Compound	System	Functional	Remark	Result
amorphous In-Ga-O with In:Ga = 1:1	Ga atom (bonded to 4 O at 1.82 to 1.87 Å), defect-free, quenched sample 7	r²SCAN	such values missed their lab check; a learned potential made the glass	quadrupole coupling C_Q of ⁷¹Ga 12.0 MHz; field-gradient asymmetry η 0.08
amorphous Ga-Zn-O with Ga:Zn = 5:1	Ga atom (bonded to 4 O; 2.93 Å from the defect) at an O vacancy (charge 0; the missing O was bonded to 2 Ga and 1 Zn; nearest metals Ga at 1.3 Å, Zn at 1.8 Å, Ga at 2.4 Å, Ga at 2.9 Å and Zn at 3.5 Å)	r²SCAN	such values missed their lab check; a learned potential made the glass	quadrupole coupling C_Q of ⁷¹Ga 32.2 MHz; field-gradient asymmetry η 0.54
amorphous In-Ga-O with In:Ga = 1:5	Ga atom (bonded to 5 O; 2.52 Å from the defect) at interstitial H (charge +1; as a hydroxyl; nearest metals Ga at 2.4 Å, Ga at 2.5 Å, Ga at 2.6 Å, Ga at 3.0 Å and Ga at 3.4 Å)	r²SCAN	such values missed their lab check; a learned potential made the glass	quadrupole coupling C_Q of ⁷¹Ga 27.6 MHz; field-gradient asymmetry η 0.50
a-InGaZnO (In:Ga:Zn = 3:1:2)	Ga atom (with a share of the trapped electrons; neighbours O at 1.88, 1.90 and 1.93 Å; nearest metal Zn at 2.41 Å; 2.97 Å from the defect) at interstitial H (charge -1; as a hydroxyl; nearest metals Ga at 2.3 Å, In at 2.6 Å, In at 2.8 Å, In at 2.8 Å and Ga at 3.0 Å)	r²SCAN	such values missed their lab check; a learned potential made the glass; it may ionize in a larger cell; metals trap two of the electrons, and in HSE06 such forms are almost never as stable as charge +1; the sign means little, as η is near 1	quadrupole coupling C_Q of ⁷¹Ga 10.7 MHz; field-gradient asymmetry η 0.93
a-InGaZnO (In:Ga:Zn = 4:1:1)	Ga atom (bonded to 4 O; to 5 O without the defect; 2.64 Å from the defect) at interstitial H (charge +1; as a hydroxyl; nearest metals Ga at 2.3 Å, Ga at 2.6 Å, In at 2.7 Å, Zn at 3.2 Å and In at 3.2 Å)	LAK on r2SCAN geometries	such values missed their lab check; a learned potential made the glass	quadrupole coupling C_Q of ⁷¹Ga 17.4 MHz
a-InGaZnO (In:Ga:Zn = 2:1:3)	Ga atom (bonded to 5 O; 2.34 Å from the defect) at interstitial H (charge -1; as a hydroxyl; nearest metals Ga at 2.3 Å, In at 2.7 Å, Zn at 2.7 Å, In at 2.9 Å and In at 3.0 Å)	LAK on r2SCAN geometries	such values missed their lab check; a learned potential made the glass; the structure isn't a minimum in HSE06; it may ionize in a larger cell; metals trap two of the electrons, and in HSE06 such forms are almost never as stable as charge +1	quadrupole coupling C_Q of ⁷¹Ga -14.7 MHz
amorphous Ga-Zn oxide (Ga:Zn = 2:1)	Ga atom (bonded to 4 O; 3.57 Å from the defect) at an O vacancy (charge +2; the missing O was bonded to 2 Ga and 1 Zn; nearest metals Ga at 1.9 Å, Ga at 2.2 Å, Zn at 2.5 Å, Ga at 3.4 Å and Ga at 3.5 Å)	LAK on r2SCAN geometries	such values missed their lab check; a learned potential made the glass; the sign means little, as η is near 1	quadrupole coupling C_Q of ⁷¹Ga -8.2 MHz
amorphous In-Ga-O with In:Ga = 2:1	Ga atom (bonded to 6 O; 3.41 Å from the defect) at an O vacancy holding one H (charge -1; as H on metal; the missing O was bonded to 2 In and 1 Ga; nearest metals Ga at 1.5 Å, In at 2.0 Å, In at 2.6 Å, In at 3.2 Å and Ga at 3.2 Å)	HSE06 on r2SCAN geometries	such values missed their lab check; a learned potential made the glass; it may ionize in a larger cell; metals trap two of the electrons, and in HSE06 such forms are almost never as stable as charge +1; the sign means little, as η is near 1	quadrupole coupling C_Q of ⁷¹Ga 13.2 MHz